Relaxed structures from a DFT study of these cases:
- S on Si's site with added H near the interface of Si4O5N2 on Si(001)
- S on Si's site near the interface of Si4O5N2 on Si(001)

They can include metastable forms and reference structures, such as a clean host or a free molecule. Learned potentials proposed many of the starting structures, and made any amorphous part.

A periodic cell (H7N22O54SSi153, net moment 1 μB), relaxed in r2SCAN:
237
Lattice="11.5491 0 0 0 11.5491 0 -0.5436 -0.5228 28.8671" pbc="T T T"
O 10.913 7.296 0.167
O 0.395 11.35 0.293
O 3.303 11.323 0.315
Si 10.301 11.417 0.496
Si 9.298 3.843 0.569
O 5.143 6.024 0.583
Si 4.568 7.535 0.647
Si 4.944 11.252 0.622
Si 2.196 3.556 0.651
Si 5.198 3.282 0.825
Si 9.467 7.449 1.007
Si 2.269 7.59 1.008
Si 1.845 11.351 1.113
Si 9.559 1.788 1.806
O 5.552 8.071 1.831
Si 5.468 5.238 2.03
Si 1.789 5.527 2.012
Si 9.549 9.582 1.958
Si 5.483 1.454 2.13
Si 1.836 1.825 2.226
Si 9.374 5.516 2.227
Si 5.531 9.662 2.281
Si 1.815 9.424 2.373
Si 7.58 1.719 3.255
Si 11.352 1.858 3.404
Si 7.382 5.609 3.408
Si 11.402 5.56 3.419
Si 7.612 9.654 3.385
Si 3.644 5.561 3.497
Si 11.336 9.456 3.509
Si 3.694 1.723 3.625
Si 3.685 9.566 3.734
Si 7.485 3.651 4.717
Si 7.492 7.612 4.698
Si 7.577 -0.065 4.813
Si 11.376 3.705 4.848
Si 11.351 7.498 4.805
Si 11.359 11.449 4.777
Si 3.693 3.687 4.906
Si 3.693 7.513 4.867
Si 3.637 11.448 5.047
Si 9.403 3.705 6.134
Si 9.401 7.533 6.126
Si 1.662 -0.112 6.249
Si 9.472 -0.104 6.185
Si 1.741 3.684 6.228
Si 5.638 3.675 6.205
Si 1.73 7.534 6.18
Si 5.635 7.558 6.179
Si 5.653 11.428 6.218
Si 9.442 1.809 7.545
Si 5.644 5.627 7.544
Si 9.404 5.623 7.519
Si 1.705 9.475 7.529
Si 5.614 9.483 7.548
Si 9.436 9.479 7.5
Si 1.718 1.785 7.606
Si 5.621 1.774 7.585
Si 1.74 5.629 7.571
Si 3.676 1.756 8.914
Si 7.536 1.767 8.929
Si 11.345 1.797 8.933
Si 3.695 5.641 8.91
Si 7.529 5.636 8.939
Si 11.337 5.625 8.901
Si 3.643 9.499 8.866
Si 7.535 9.491 8.906
Si 11.35 9.487 8.892
Si 11.351 7.577 10.246
Si 3.678 -0.163 10.276
Si 7.516 -0.149 10.304
Si 11.348 -0.143 10.278
Si -0.183 3.702 10.287
Si 3.685 3.683 10.253
Si 7.518 3.688 10.264
Si 3.676 7.601 10.253
Si 7.512 7.582 10.278
Si 1.746 -0.135 11.626
Si 9.43 3.649 11.613
Si 1.77 3.67 11.628
Si 5.597 3.695 11.624
Si 1.732 7.543 11.607
Si 9.449 7.61 11.62
Si 5.582 7.722 11.634
Si 5.579 -0.2 11.667
Si 9.445 -0.156 11.671
Si 9.474 5.62 12.839
Si 5.544 5.723 12.823
Si 1.595 9.48 12.908
Si 5.574 1.744 12.984
Si 1.729 1.756 13.042
Si 9.431 1.758 13.045
Si 1.746 5.6 12.96
Si 9.408 9.495 13.072
Si 5.491 9.546 13.172
Si 7.51 5.777 14.043
Si -0.221 5.439 14.251
Si 3.704 5.688 14.287
Si -0.198 1.707 14.429
Si 7.471 1.72 14.381
Si 3.679 1.792 14.391
Si -0.203 9.416 14.391
Si 7.496 9.632 14.471
S 3.32 9.434 15.009
Si 7.328 3.855 15.282
Si -0.12 7.361 15.534
Si 7.542 7.567 15.574
Si 3.601 3.805 15.737
Si -0.199 -0.236 15.802
Si -0.278 3.604 15.829
H 2.162 9.423 15.837
Si 3.712 -0.005 15.929
Si 7.622 -0.036 16.045
Si 3.748 7.333 16.022
Si 9.06 3.858 16.756
Si 5.62 4.426 16.798
Si 9.487 7.083 16.781
Si 1.646 6.834 16.987
Si 5.846 6.775 16.968
Si 1.692 0.211 17.073
H 1.643 1.707 17.079
Si 1.682 4.338 17.074
Si 5.615 -0.061 17.341
N 9.289 5.426 17.421
Si 9.674 -0.042 17.482
O 8.305 2.761 17.797
O 5.367 10.091 18.229
O 6.027 3.933 18.348
O 1.338 7.82 18.272
N 9.768 7.631 18.423
O 10.247 1.112 18.54
N 5.662 1.325 18.452
O 6.318 6.945 18.526
O 9.471 10.232 18.472
Si 6.905 2.592 18.622
O 1.975 3.684 18.56
Si 9.706 6.003 18.957
Si 1.837 -0.06 19.397
Si 9.384 8.933 19.431
O 11.142 5.445 19.469
N 3.557 -0.117 19.626
O 3.407 8.655 19.568
Si 4.423 9.925 19.569
Si 1.799 8.364 19.719
Si 4.541 1.306 19.81
Si 7.153 7.049 19.913
Si 10.86 1.316 20.049
N 1.04 1.479 19.988
Si 1.921 3.027 20.048
N 7.799 8.658 20.029
O 7.4 2.319 20.13
N 8.496 5.912 20.14
N 1.184 9.981 20.084
N 3.485 2.513 20.581
O 1.361 7.093 20.716
O 7.553 -0.309 20.814
Si 0.446 5.693 20.836
O 10.368 9.016 20.775
O 5.407 9.691 20.829
O 10.589 -0.015 20.918
O 10.136 2.498 20.898
O 1.327 4.287 20.985
H 6.148 6.822 20.952
Si 7.014 9.737 21.084
Si -0.114 10.189 21.201
Si 7.047 1.177 21.251
N 5.367 1.145 21.363
Si 9.017 5.636 21.748
N 10.75 5.857 22.044
H 2.899 0.517 22.101
Si 3.879 1.606 22.089
O 8.618 4.149 22.242
Si 9.251 2.666 22.273
O 7.999 1.641 22.471
O 8.102 6.694 22.565
O 7.319 9.269 22.618
O 0.525 10.381 22.689
Si 7.231 7.813 23.33
O 5.643 7.425 23.371
O 10.187 2.442 23.561
O 3.945 2.05 23.656
Si 10.962 6.159 23.731
H 1.24 4.707 23.756
O 10.803 7.745 24.074
Si 1.007 10.896 24.178
H 7.077 4.378 24.342
N 0.863 5.46 24.317
O 3.227 8.092 24.336
O 2.518 -0.068 24.375
O 9.646 5.534 24.467
O 0.063 0.564 24.651
Si 4.707 7.512 24.691
Si 3.582 1.041 24.925
Si 10.488 1.676 24.949
N 7.837 7.748 24.93
N 0.878 9.486 25.133
N 7.109 4.952 25.172
Si 8.384 6.084 25.328
Si 10.905 8.757 25.346
O 4.918 0.274 25.422
O 4.599 6.027 25.374
O 9.79 9.921 25.426
Si 2.198 8.505 25.545
O 9.205 0.928 25.597
N 5.378 8.621 25.822
O 10.99 2.802 25.98
Si 1.351 5.552 25.973
Si 7.059 8.833 26.041
N 7.273 10.555 26.022
O 3.028 1.951 26.141
Si 5.731 5.145 26.169
O 1.811 7.081 26.218
Si 8.9 11.02 26.239
O 2.479 4.472 26.398
Si 5.934 -0.078 26.656
O 10.877 7.918 26.723
O 2.961 9.388 26.651
N 5.097 3.672 26.793
Si 3.404 3.288 27.018
N 0.007 5.262 27.016
N 8.869 6.155 26.952
Si 4.454 9.105 27.172
O 6.494 1.3 27.301
Si -0.394 3.623 27.355
O 6.292 6.037 27.417
Si 10.458 6.515 27.432
O 7.453 8.384 27.558
O 9.227 11.015 27.83
Si 6.082 2.754 27.928
N 5.101 10.541 27.88
Si 7.624 6.797 27.955
O 0.728 2.829 28.192
O 4.371 7.888 28.214
O 9.896 3.604 28.334
O 7.437 3.451 28.469
H 1.206 7.317 28.521
N 3.192 2.986 28.731

A periodic cell (H7N22O54SSi153, net moment 1 μB), relaxed in r2SCAN:
237
Lattice="11.5491 0 0 0 11.5491 0 -0.5436 -0.5228 28.8671" pbc="T T T"
O 10.908 7.289 0.165
O 0.39 11.335 0.282
O 3.299 11.308 0.306
Si 10.296 11.409 0.481
Si 2.193 3.55 0.648
Si 9.293 3.837 0.563
O 5.144 6.013 0.578
Si 4.565 7.524 0.639
Si 4.94 11.24 0.613
Si 5.199 3.274 0.821
Si 9.46 7.44 1
Si 2.265 7.577 0.999
Si 1.841 11.337 1.1
Si 9.552 1.776 1.79
O 5.543 8.059 1.829
Si 9.541 9.574 1.945
Si 5.466 5.229 2.025
Si 1.782 5.517 2.006
Si 5.476 1.441 2.119
Si 1.831 1.811 2.212
Si 9.366 5.507 2.219
Si 5.523 9.651 2.274
Si 1.809 9.411 2.362
Si 7.573 1.701 3.236
Si 11.346 1.84 3.384
Si 11.393 5.546 3.408
Si 7.378 5.596 3.401
Si 7.606 9.641 3.373
Si 3.638 5.546 3.488
Si 11.328 9.443 3.494
Si 3.687 1.705 3.612
Si 3.677 9.552 3.725
Si 7.478 3.628 4.696
Si 7.485 7.599 4.685
Si 7.57 -0.077 4.799
Si 11.367 3.682 4.825
Si 11.343 7.485 4.79
Si 11.352 11.435 4.762
Si 3.685 3.668 4.891
Si 3.686 7.497 4.856
Si 3.629 11.433 5.037
Si 9.396 3.669 6.109
Si 9.394 7.514 6.111
Si 1.728 3.663 6.204
Si 5.633 3.653 6.183
Si 1.72 7.516 6.165
Si 5.629 7.539 6.164
Si 1.652 11.421 6.236
Si 5.647 11.413 6.204
Si 9.464 11.43 6.169
Si 9.435 1.785 7.541
Si 1.725 5.603 7.546
Si 5.638 5.602 7.521
Si 9.399 5.584 7.478
Si 1.691 9.457 7.512
Si 5.607 9.465 7.529
Si 9.429 9.465 7.479
Si 1.702 1.771 7.589
Si 5.615 1.758 7.57
Si 3.635 9.478 8.841
Si 3.663 1.761 8.886
Si 7.525 1.75 8.923
Si 11.339 1.773 8.932
Si 3.683 5.605 8.875
Si 7.536 5.584 8.899
Si 11.316 5.579 8.867
Si 7.529 9.467 8.885
Si 11.336 9.461 8.875
Si 3.641 -0.163 10.226
Si 7.55 7.531 10.216
Si 11.309 7.527 10.194
Si 3.642 7.564 10.205
Si 7.518 -0.175 10.291
Si 11.336 -0.172 10.272
Si -0.187 3.679 10.285
Si 3.673 3.67 10.251
Si 7.511 3.667 10.269
Si 1.677 7.484 11.532
Si 5.604 7.593 11.511
Si 1.739 -0.122 11.613
Si 5.541 -0.118 11.606
Si 9.427 3.63 11.613
Si 1.763 3.661 11.635
Si 5.584 3.69 11.629
Si 9.442 7.576 11.614
Si 9.438 -0.176 11.673
Si 1.711 9.432 12.827
Si 9.468 5.595 12.851
Si 5.52 5.698 12.863
Si 5.601 9.493 12.909
Si 9.437 1.74 13.047
Si 5.558 1.763 13.02
Si 1.751 5.593 12.972
Si 1.738 1.754 13.061
Si 9.416 9.471 13.07
S 3.64 8.897 13.755
Si 7.504 5.754 14.056
Si -0.221 5.423 14.257
Si -0.194 1.692 14.44
Si 7.481 1.715 14.38
Si 3.67 1.847 14.44
Si 3.683 5.694 14.353
Si -0.12 9.397 14.381
Si 7.462 9.612 14.518
Si 7.33 3.837 15.311
H 3.891 10.357 15.415
Si -0.112 7.349 15.538
Si 7.5 7.532 15.6
Si -0.159 -0.261 15.805
Si -0.272 3.593 15.846
Si 3.596 3.821 15.757
Si 3.753 0.14 16.022
Si 3.722 7.36 16.046
Si 7.608 -0.009 16.068
Si 9.069 3.859 16.779
Si 5.626 4.415 16.825
Si 9.481 7.096 16.777
Si 1.652 6.845 17.001
Si 5.793 6.756 17
Si 1.703 0.243 17.096
H 1.509 1.726 17.111
Si 1.68 4.352 17.1
Si 5.611 0.042 17.404
N 9.299 5.439 17.418
Si 9.697 -0.044 17.476
O 8.329 2.791 17.858
O 5.384 10.16 18.248
O 1.33 7.843 18.276
O 6.05 3.971 18.386
N 9.762 7.646 18.417
O 10.275 1.112 18.53
O 6.321 6.957 18.538
O 9.465 10.245 18.474
N 5.711 1.377 18.55
O 1.987 3.689 18.581
Si 6.933 2.643 18.698
Si 9.712 6.019 18.955
Si 1.853 -0.034 19.417
Si 9.385 8.945 19.433
O 11.149 5.469 19.47
O 3.415 8.69 19.559
Si 4.434 9.96 19.576
N 3.572 -0.079 19.662
Si 1.81 8.388 19.716
Si 4.559 1.34 19.866
Si 7.157 7.065 19.92
Si 10.871 1.326 20.05
N 1.05 1.497 20.014
N 7.803 8.677 20.039
Si 1.929 3.045 20.073
N 8.504 5.927 20.14
N 1.197 10.003 20.094
O 7.419 2.381 20.211
N 3.491 2.544 20.625
O 1.373 7.115 20.718
O 7.549 -0.281 20.837
Si 0.455 5.718 20.836
O 10.379 9.026 20.769
O 5.412 9.707 20.84
O 10.591 -0.006 20.916
O 10.141 2.506 20.896
O 1.332 4.312 20.998
H 6.16 6.837 20.965
Si 7.017 9.758 21.093
Si -0.108 10.201 21.201
Si 7.053 1.204 21.299
N 5.373 1.177 21.424
Si 9.026 5.645 21.747
N 10.756 5.873 22.043
H 2.9 0.543 22.131
Si 3.876 1.635 22.13
O 8.636 4.159 22.249
Si 9.267 2.675 22.278
O 8.024 1.645 22.515
O 8.109 6.698 22.569
O 7.322 9.277 22.625
O 0.52 10.388 22.695
Si 7.234 7.817 23.327
O 5.646 7.426 23.368
O 10.219 2.453 23.557
O 3.927 2.076 23.698
H 1.265 4.732 23.741
Si 10.965 6.161 23.73
O 10.801 7.746 24.077
Si 1.005 10.895 24.184
H 7.083 4.372 24.336
N 0.866 5.461 24.317
O 3.226 8.087 24.335
O 2.516 -0.07 24.387
O 9.652 5.532 24.471
O 0.065 0.562 24.667
Si 4.707 7.509 24.684
Si 3.572 1.04 24.945
Si 10.49 1.677 24.945
N 7.837 7.745 24.929
N 0.878 9.483 25.136
N 7.11 4.948 25.166
Si 8.384 6.082 25.322
Si 10.904 8.757 25.347
O 4.913 0.272 25.428
O 4.599 6.022 25.366
O 9.789 9.921 25.42
Si 2.198 8.501 25.544
O 9.198 0.929 25.579
N 5.378 8.615 25.819
O 10.98 2.799 25.986
Si 1.352 5.55 25.971
Si 7.058 8.829 26.038
N 7.27 10.551 26.017
O 3.019 1.937 26.171
Si 5.73 5.139 26.161
O 1.813 7.079 26.223
Si 8.896 11.023 26.224
O 2.479 4.469 26.398
O 2.962 9.383 26.65
Si 5.934 -0.084 26.654
O 10.873 7.92 26.725
N 5.095 3.667 26.789
N 8.867 6.151 26.948
Si 3.4 3.286 27.023
N 0.007 5.262 27.014
Si 4.454 9.097 27.168
O 6.495 1.293 27.303
Si -0.395 3.623 27.354
O 6.288 6.031 27.41
Si 10.455 6.513 27.428
O 7.449 8.38 27.557
O 9.225 11.019 27.817
Si 6.08 2.749 27.921
Si 7.619 6.792 27.947
N 5.103 10.531 27.879
O 0.729 2.828 28.188
O 4.37 7.881 28.212
O 9.901 3.608 28.342
O 7.437 3.446 28.458
H 1.201 7.305 28.513
N 3.191 2.989 28.736

A periodic cell (H7N22O54SSi153, charge -1), relaxed in r2SCAN:
237
Lattice="11.5491 0 0 0 11.5491 0 -0.5436 -0.5228 28.8671" pbc="T T T"
O 10.908 7.3 0.171
O 3.291 11.328 0.304
O 0.389 11.354 0.284
Si 10.295 11.422 0.497
Si 9.292 3.844 0.573
O 5.125 6.028 0.58
Si 4.555 7.541 0.644
Si 4.932 11.255 0.62
Si 2.192 3.561 0.655
Si 5.194 3.284 0.832
Si 9.461 7.456 1.012
Si 2.258 7.602 1.009
Si 1.837 11.359 1.111
Si 9.548 1.788 1.804
O 5.541 8.08 1.824
Si 5.457 5.245 2.029
Si 1.78 5.536 2.008
Si 9.539 9.591 1.96
Si 5.471 1.452 2.129
Si 1.823 1.833 2.226
Si 9.362 5.521 2.226
Si 5.519 9.669 2.281
Si 1.805 9.436 2.376
Si 7.565 1.727 3.247
Si 11.337 1.869 3.404
Si 7.367 5.622 3.402
Si 11.391 5.574 3.414
Si 7.599 9.663 3.384
Si 3.633 5.57 3.494
Si 11.325 9.47 3.512
Si 3.683 1.734 3.623
Si 3.675 9.578 3.737
Si 7.463 3.661 4.705
Si 7.479 7.622 4.698
Si 7.564 -0.052 4.811
Si 11.345 -0.086 4.784
Si 11.357 3.722 4.843
Si 11.338 7.51 4.807
Si 3.676 3.698 4.905
Si 3.679 7.523 4.869
Si 3.624 -0.088 5.049
Si 9.374 3.733 6.119
Si 9.386 7.549 6.127
Si 5.64 -0.103 6.22
Si 9.455 -0.082 6.189
Si 1.72 3.699 6.224
Si 5.623 3.694 6.204
Si 1.716 7.55 6.183
Si 5.621 7.573 6.179
Si 1.65 -0.097 6.255
Si 9.431 1.848 7.529
Si 5.622 5.644 7.543
Si 9.377 5.639 7.515
Si 1.689 9.488 7.532
Si 5.596 9.499 7.548
Si 9.425 9.495 7.497
Si 1.699 1.806 7.607
Si 5.606 1.795 7.585
Si 1.716 5.638 7.562
Si 3.659 1.785 8.913
Si 7.532 1.822 8.915
Si 11.321 1.823 8.931
Si 11.309 5.634 8.88
Si 3.672 5.654 8.899
Si 7.504 5.674 8.949
Si 3.629 9.513 8.872
Si 7.521 9.517 8.902
Si 11.331 9.503 8.893
Si 11.324 7.581 10.229
Si 3.648 -0.135 10.272
Si 7.548 -0.103 10.269
Si 11.334 -0.119 10.271
Si -0.192 3.729 10.29
Si 3.667 3.709 10.263
Si 7.503 3.73 10.28
Si 3.626 7.603 10.251
Si 7.488 7.629 10.304
Si 1.707 -0.115 11.61
Si 5.601 -0.05 11.582
Si 1.758 3.691 11.645
Si 9.422 3.664 11.622
Si 5.577 3.765 11.643
Si 1.676 7.548 11.595
Si 9.44 7.62 11.63
Si 5.523 7.736 11.638
Si 9.445 -0.153 11.679
Si 9.456 5.63 12.858
Si 5.497 5.777 12.889
Si 1.637 9.48 12.856
Si 1.749 1.769 13.046
Si 5.564 1.822 13.006
Si 9.438 1.762 13.045
Si 1.73 5.629 12.977
Si 5.677 9.683 13.025
Si 9.438 9.491 13.091
Si 7.49 5.791 14.07
S 3.744 10.044 14.097
Si -0.236 5.426 14.264
Si -0.186 1.679 14.427
Si 7.484 1.729 14.376
Si 3.675 1.93 14.431
Si 3.652 5.823 14.362
Si -0.128 9.387 14.379
Si 7.517 9.636 14.537
Si 7.318 3.851 15.294
Si -0.119 7.341 15.552
Si 7.48 7.554 15.631
Si 3.575 3.898 15.746
Si -0.149 -0.275 15.799
Si 3.838 0.048 15.786
Si -0.293 3.564 15.828
Si 7.648 -0.015 16.058
Si 3.678 7.314 16.241
H 3.534 8.779 16.164
Si 9.057 3.846 16.758
Si 5.625 4.402 16.815
Si 9.47 7.077 16.782
Si 1.812 0.11 16.991
H 1.774 1.611 17.025
Si 5.796 6.719 17.042
Si 1.631 4.301 17.094
Si 1.577 6.741 17.065
Si 5.621 -0.053 17.312
N 9.295 5.414 17.427
Si 9.712 -0.062 17.465
O 8.314 2.749 17.808
O 5.363 10.089 18.191
O 1.267 7.778 18.318
O 6.025 3.899 18.368
N 9.771 7.616 18.427
O 10.266 1.096 18.531
N 5.692 1.296 18.479
O 9.486 10.223 18.471
Si 6.917 2.57 18.636
O 1.976 3.626 18.56
O 6.324 6.896 18.584
Si 9.72 5.99 18.959
Si 1.865 -0.095 19.354
Si 9.402 8.922 19.428
O 11.155 5.434 19.482
O 3.406 8.635 19.536
Si 4.434 9.903 19.533
N 3.576 -0.139 19.634
Si 1.8 8.339 19.727
Si 4.561 1.278 19.816
Si 7.178 7.03 19.942
Si 10.88 1.291 20.035
N 1.059 1.435 19.963
Si 1.932 2.986 20.046
N 7.821 8.643 20.035
O 7.422 2.307 20.147
N 1.201 9.965 20.081
N 8.521 5.897 20.156
N 3.497 2.485 20.59
O 1.391 7.066 20.748
O 7.563 -0.328 20.821
Si 0.467 5.669 20.845
O 10.388 9.002 20.774
O 5.418 9.66 20.796
O 10.597 -0.031 20.915
O 10.166 2.478 20.895
O 1.337 4.252 20.986
H 6.194 6.819 21.003
Si 7.019 9.718 21.074
Si -0.096 10.179 21.193
Si 7.062 1.159 21.258
N 5.383 1.127 21.379
Si 9.039 5.615 21.758
H 2.92 0.487 22.112
Si 3.89 1.584 22.092
N 10.769 5.834 22.056
O 8.64 4.126 22.247
Si 9.275 2.644 22.265
O 8.027 1.616 22.475
O 8.123 6.669 22.587
O 7.309 9.246 22.613
O 0.535 10.375 22.687
Si 7.236 7.792 23.327
O 5.648 7.4 23.377
O 10.21 2.43 23.557
O 3.943 2.044 23.658
Si 10.97 6.147 23.739
H 1.264 4.714 23.763
O 10.804 7.734 24.078
Si 1.011 10.887 24.177
H 7.083 4.368 24.35
N 0.873 5.455 24.329
O 3.229 8.077 24.337
O 2.52 -0.075 24.384
O 9.658 5.522 24.484
O 0.068 0.551 24.662
Si 4.71 7.501 24.693
Si 3.582 1.038 24.927
Si 10.494 1.668 24.95
N 7.839 7.741 24.93
N 0.879 9.476 25.131
N 7.112 4.947 25.177
Si 8.389 6.078 25.332
Si 10.905 8.75 25.346
O 4.92 0.273 25.423
O 4.6 6.019 25.382
O 9.79 9.914 25.425
Si 2.2 8.498 25.545
O 9.206 0.922 25.591
N 5.379 8.617 25.817
O 10.988 2.796 25.983
Si 1.355 5.549 25.984
Si 7.059 8.829 26.036
N 7.272 10.551 26.019
O 3.028 1.949 26.142
Si 5.734 5.138 26.176
O 1.816 7.079 26.229
Si 8.9 11.016 26.237
O 2.482 4.47 26.406
O 2.964 9.389 26.642
Si 5.934 -0.082 26.658
O 10.877 7.915 26.725
N 5.098 3.666 26.796
Si 3.404 3.284 27.025
N 0.006 5.26 27.021
N 8.869 6.154 26.957
Si 4.454 9.103 27.169
O 6.494 1.296 27.304
Si -0.397 3.62 27.358
O 6.293 6.034 27.421
Si 10.457 6.514 27.438
O 7.45 8.383 27.555
O 9.223 11.015 27.827
Si 6.08 2.749 27.935
N 5.098 10.538 27.879
Si 7.623 6.798 27.958
O 0.73 2.83 28.189
O 4.365 7.883 28.205
O 9.895 3.602 28.337
O 7.437 3.45 28.461
H 1.194 7.337 28.524
N 3.19 2.984 28.733

A periodic cell (H7N22O54SSi153, charge -1), relaxed in r2SCAN:
237
Lattice="11.5491 0 0 0 11.5491 0 -0.5436 -0.5228 28.8671" pbc="T T T"
O 10.911 7.297 0.166
O 0.393 11.35 0.286
O 3.298 11.321 0.308
Si 10.299 11.418 0.498
Si 9.296 3.843 0.571
O 5.134 6.024 0.578
Si 4.562 7.537 0.643
Si 4.939 11.252 0.621
Si 2.194 3.558 0.652
Si 5.196 3.283 0.827
Si 9.466 7.451 1.009
Si 2.265 7.593 1.009
Si 1.842 11.352 1.111
Si 9.556 1.787 1.806
O 5.553 8.075 1.819
Si 5.464 5.242 2.028
Si 1.787 5.529 2.012
Si 9.547 9.584 1.96
Si 5.479 1.453 2.128
Si 1.833 1.826 2.224
Si 9.37 5.517 2.226
Si 5.529 9.663 2.28
Si 1.812 9.427 2.374
Si 7.575 1.719 3.253
Si 11.35 1.858 3.405
Si 7.377 5.613 3.405
Si 11.399 5.562 3.419
Si 7.608 9.655 3.386
Si 3.642 5.561 3.497
Si 11.334 9.458 3.511
Si 3.691 1.723 3.625
Si 3.683 9.566 3.734
Si 7.477 3.653 4.712
Si 7.49 7.613 4.7
Si 7.575 -0.063 4.815
Si 11.372 3.706 4.846
Si 11.349 7.5 4.808
Si 11.357 11.45 4.782
Si 3.689 3.687 4.907
Si 3.691 7.513 4.869
Si 3.636 11.448 5.048
Si 9.394 3.708 6.123
Si 9.399 7.535 6.13
Si 9.469 -0.101 6.189
Si 1.737 3.684 6.229
Si 5.634 3.678 6.207
Si 1.729 7.535 6.184
Si 5.632 7.56 6.182
Si 5.651 11.43 6.222
Si 1.662 -0.113 6.254
Si 9.436 1.821 7.538
Si 5.64 5.628 7.547
Si 9.402 5.619 7.512
Si 1.705 9.474 7.535
Si 9.438 9.481 7.505
Si 1.712 1.787 7.61
Si 5.617 1.777 7.588
Si 1.737 5.626 7.571
Si 5.611 9.484 7.553
Si 3.672 1.757 8.918
Si 7.535 1.772 8.927
Si 11.332 1.802 8.929
Si 3.691 5.643 8.914
Si 7.531 5.634 8.937
Si 11.331 5.624 8.895
Si 3.643 9.498 8.876
Si 7.535 9.491 8.909
Si 11.35 9.489 8.899
Si 11.355 7.572 10.248
Si 3.671 -0.16 10.284
Si 7.516 -0.145 10.303
Si 11.348 -0.132 10.276
Si -0.181 3.706 10.287
Si 3.682 3.684 10.258
Si 7.516 3.69 10.269
Si 3.67 7.598 10.265
Si 7.513 7.578 10.28
Si 1.732 -0.144 11.624
Si 9.432 3.648 11.615
Si 1.768 3.674 11.637
Si 5.594 3.699 11.632
Si 1.721 7.564 11.615
Si 9.452 7.61 11.621
Si 5.584 7.723 11.634
Si 5.58 -0.199 11.665
Si 9.447 -0.163 11.669
Si 9.474 5.619 12.842
Si 5.534 5.728 12.833
Si 1.648 9.492 12.917
Si 5.572 1.743 12.986
Si 1.74 1.752 13.04
Si 9.437 1.751 13.041
Si 1.753 5.613 12.961
Si 9.415 9.491 13.08
Si 5.488 9.548 13.157
Si 7.507 5.771 14.046
Si -0.216 5.44 14.252
Si 3.699 5.714 14.314
Si -0.191 1.696 14.427
Si 7.477 1.713 14.374
Si 3.684 1.803 14.406
Si -0.179 9.411 14.362
Si 7.489 9.629 14.465
S 3.343 9.43 14.995
Si 7.331 3.843 15.284
Si -0.11 7.367 15.533
Si 7.536 7.564 15.578
Si 3.598 3.818 15.732
Si -0.19 -0.256 15.797
Si -0.274 3.595 15.824
H 2.179 9.43 15.806
Si 3.724 0.021 15.933
Si 7.621 -0.041 16.04
Si 3.75 7.34 16.057
Si 9.066 3.853 16.753
Si 5.625 4.415 16.797
Si 9.491 7.082 16.769
Si 1.653 6.82 16.99
Si 5.842 6.753 16.968
Si 1.7 0.226 17.061
H 1.591 1.719 17.082
Si 1.678 4.341 17.072
Si 5.611 -0.055 17.335
N 9.294 5.424 17.418
Si 9.678 -0.047 17.469
O 8.317 2.764 17.811
O 5.378 10.1 18.239
O 1.333 7.805 18.28
O 6.029 3.926 18.354
N 9.767 7.63 18.419
O 10.251 1.106 18.537
N 5.677 1.319 18.469
O 6.32 6.936 18.529
O 9.471 10.236 18.475
Si 6.912 2.59 18.627
O 1.976 3.686 18.563
Si 9.709 6.003 18.949
Si 1.841 -0.058 19.383
Si 9.386 8.932 19.424
O 11.142 5.446 19.473
N 3.559 -0.117 19.634
O 3.409 8.656 19.573
Si 4.427 9.926 19.567
Si 1.801 8.362 19.715
Si 4.547 1.304 19.81
Si 7.157 7.047 19.907
Si 10.863 1.314 20.042
N 1.043 1.479 19.991
Si 1.923 3.026 20.045
N 7.802 8.656 20.03
O 7.405 2.323 20.14
N 8.502 5.912 20.138
N 1.186 9.982 20.079
N 3.488 2.513 20.584
O 1.364 7.095 20.726
O 7.554 -0.31 20.821
Si 0.451 5.694 20.834
O 10.369 9.017 20.772
O 5.407 9.687 20.834
O 10.592 -0.012 20.921
O 10.139 2.496 20.897
O 1.331 4.287 20.99
H 6.16 6.822 20.955
Si 7.014 9.734 21.08
Si -0.111 10.189 21.192
Si 7.047 1.177 21.253
N 5.368 1.145 21.371
Si 9.021 5.633 21.743
N 10.752 5.854 22.045
H 2.898 0.516 22.104
Si 3.877 1.606 22.087
O 8.622 4.147 22.244
Si 9.253 2.663 22.268
O 8.002 1.638 22.476
O 8.106 6.685 22.572
O 7.319 9.264 22.617
O 0.525 10.377 22.685
Si 7.233 7.808 23.325
O 5.644 7.418 23.371
O 10.189 2.441 23.559
O 3.94 2.052 23.656
H 1.26 4.727 23.744
Si 10.961 6.156 23.729
O 10.799 7.742 24.075
Si 1.005 10.893 24.172
H 7.077 4.381 24.339
N 0.863 5.46 24.318
O 3.226 8.087 24.335
O 2.515 -0.069 24.378
O 9.65 5.53 24.475
O 0.061 0.56 24.651
Si 4.707 7.51 24.689
Si 3.579 1.042 24.922
Si 10.487 1.674 24.946
N 7.836 7.747 24.928
N 0.876 9.484 25.13
N 7.109 4.951 25.172
Si 8.384 6.084 25.328
Si 10.903 8.756 25.344
O 4.915 0.274 25.42
O 4.599 6.026 25.375
O 9.788 9.919 25.426
Si 2.197 8.503 25.542
O 9.203 0.926 25.594
N 5.377 8.621 25.818
O 10.987 2.799 25.98
Si 1.35 5.551 25.973
Si 7.057 8.832 26.037
N 7.27 10.554 26.02
O 3.027 1.951 26.141
Si 5.732 5.143 26.17
O 1.811 7.081 26.219
Si 8.898 11.02 26.238
O 2.479 4.472 26.398
O 2.96 9.39 26.644
Si 5.931 -0.08 26.655
O 10.876 7.918 26.722
N 5.096 3.671 26.793
Si 3.402 3.288 27.02
N 0.005 5.262 27.013
N 8.867 6.157 26.952
Si 4.451 9.105 27.17
O 6.491 1.299 27.299
Si -0.396 3.622 27.354
O 6.292 6.036 27.417
Si 10.457 6.515 27.432
O 7.449 8.384 27.555
O 9.224 11.015 27.829
Si 6.079 2.753 27.93
N 5.098 10.54 27.878
Si 7.622 6.798 27.956
O 0.729 2.832 28.189
O 4.363 7.884 28.205
O 9.895 3.604 28.333
O 7.438 3.448 28.464
H 1.203 7.319 28.522
N 3.191 2.986 28.73
